Simulation summary

MACE-MPA-0 (machine-learned potential) gives Ni4PdCuSn2 (R-3m) a formation energy of -0.19 eV per atom.